DFT results

- Si(100)-(2×1), with one H on each dimer atom, MoO2Cl2 adsorbed on a full inhibitor layer of butylphosphonic acid (bound by BuPO3H2 + H* → PC4H10O3* + H2; 5.1 per nm²), less one molecule per cell,, 1.18 nm² cell, gas at 10 Pa: transition-state theory on r2SCAN+rVV10 (remark: not checked against measurements; with estimated vibrations) log10(equilibrium coverage) of the molecularly adsorbed species at 400 °C, as a fraction of sites and with reactions neglected -7.0
- B-Ta2O5 (C2/c), K on Ta's site: DD-RSH-CAM ε(+1/-1) − Ev 2.33 eV, Ec − ε(+1/-1) 3.32 eV
- adsorbed TiI4 on the Si-terminated (111) surface of C54-phase TiSi2 at a preadsorbed Si coverage of 8.8 atoms nm⁻², slab cell with a surface area of 1.36 nm²: optB88-vdW//rev-vdW-DF2 (remark: the same calculation in rev-vdW-DF2 missed its lab check on clean surfaces) adsorption energy, with more negative values meaning stronger binding -1.03 eV
- non-crystalline SiO2, reaction Si-O + CH3OH → Si-OCH3 + H-O of one molecule with one Si-O bond, one typical bond, r = 1.63 Å, θ(Si–O–Si) = 126°, nearest neighbors of attacked Si: 4 O, of leaving O: 2 Si: r2SCAN+rVV10 (remark: a learned potential made the glass) ZPE correction to the energy of the unreacted molecule next to the bond (relative to the free gas and bare glass) 0.10 eV, zero-point contribution to the energy of reaction (referenced to the isolated molecule and pristine glass) 0.09 eV
- La/F co-substituted rutile TiO2 (1 Ti-site La and 1 O-site F per 16 f.u.), minimum-energy configuration among those examined, no residual stress, sp. gr. Cm, rutile parent-cell axes (a ≤ b): r2SCAN+rVV10 (remark: not checked against measurements; the rutile cell is partly reconstructed; the rutile cell can't hold a distortion that may lower it; the cell is polar, so this may be a frozen ferroelectric's response; undoped rutile TiO2 comes out much too soft; includes local shifts around the defects) P_ion (formal charges) 10.9 μC/cm2
- amorphous mixed oxide of indium, gallium and zinc in the atomic proportions 1:3:6, O atom (bonded to 2 Ga and 1 Zn; 3.44 Å from the defect) at an O vacancy holding one H (charge -1; as H on metal; the missing O was bonded to 1 In and 2 Zn; nearest metals Zn at 1.8 Å, In at 2.1 Å, Zn at 2.8 Å, Zn at 2.8 Å and Zn at 3.0 Å): HSE06 on r2SCAN geometries (remark: such values missed their lab check; a learned potential made the glass; it may ionize in a larger cell; metals trap two of the electrons, and in HSE06 such forms are almost never as stable as charge +1) C_Q(¹⁷O) 5.25 MHz
- Σ41 (540)[001] symmetric tilt grain boundary in fcc Cu: RPBE (remark: not checked against measurements; a lower structure may exist; may depend on the cell's size) W_sep 2.29 J/m2
- interstitial O at the (112)[1-10] symmetric tilt grain boundary in C11b MoSi2, areal solute density 2.44 atoms/nm²: PBEsol + Landauer transport (remark: the same calculation in r2SCAN missed its lab check on pure metals' clean boundaries; may not be converged; sensitive to the cell, as the crystal has few channels) segregation-induced change in GB specific resistance 2.8 fΩ m², RA product 16.5 fΩ m², ⟨R⟩, average electron reflection probability 70.5 %, area-normalized Landauer conductance 0.04264 ×10¹⁵ S/m²
- low-density a-InGaZnO4 (ρ = 5.24 g/cm³), O atom (neighbours Ga at 1.82 Å (which has 3 O), In at 2.09 Å (5 O), In at 2.14 Å (5 O); 3.21 Å from the defect) at an O vacancy holding one H (charge 0; as H on metal; the missing O was bonded to 1 Ga and 2 Zn; nearest metals Ga at 1.7 Å, Zn at 1.8 Å, Zn at 1.8 Å, In at 3.1 Å and Zn at 3.5 Å): LAK on r2SCAN geometries (remark: not checked against measurements; a learned potential made the glass; it may ionize in a larger cell; this form is never the stable one in HSE06) isotropic ¹⁷O hyperfine constant a_iso -38.3 MHz, smallest-magnitude ¹⁷O A-tensor principal component -30.7 MHz, principal ¹⁷O HFCC (middle in magnitude) -31.0 MHz, largest-magnitude ¹⁷O A-tensor principal component -53.2 MHz
- F/AlN(0001) at θ = 0.75 F per surface Al, surface Al atom (bonded to F and 3 N; 1.8 Å below the adsorbate-free surface's top heavy atom; Al-F 1.80 Å, Al-N 1.88 Å) beside reacted HCl (split into Cl (on Al) and H (on F)), coverage 1.00 × 10¹⁴ cm⁻²: HSE06 ΔSCF on r2SCAN+rVV10 geometries (remark: its lab check passed, but had no case like this; the slab has an unscreened polarization field; the slab's own field lowers the top's lines by roughly 0.55 eV against the substrate's; its calibration, in a metal, may not carry over; other products may be lower) Al 2p3/2 XPS peak position on a binding-energy scale zeroed at the adsorbate-free surface's vacuum level and calibrated with one measured line 80.60 eV
- CH3C(CH3)NH* dissociation to CH3C(CH3)N* + H* on the CoSi(100) surface exposing both Co and Si: rev-vdW-DF2 N-H separation at the saddle point for the dissociating bond 1.34 Å, rigid-slab imaginary frequency at the first-order saddle point, given as a positive number 955 cm-1, net Bader charge on the adsorbate in the activated complex -0.46 e, zero-point energy contribution to the forward activation barrier -0.18 eV
- gaseous AlFBr, name: bromofluoroaluminium: ωB97X-D3(BJ) harmonic frequency ω_1 (of 3 modes, lowest first) 169 cm-1, harmonic frequency ω_2 (of 3 modes, lowest first) 414 cm-1, harmonic frequency ω_3 (of 3 modes, lowest first) 831 cm-1